Simulation summary

- rhombohedral NaSbBrF3 (R-3): DFT (r2SCAN) calculated minimum direct energy gap 4.26 eV
- orthorhombic IrBa2O5 (1 0 2) surface (Pnma): DFT (r2SCAN) surface energy per unit area 0.73 J/m^2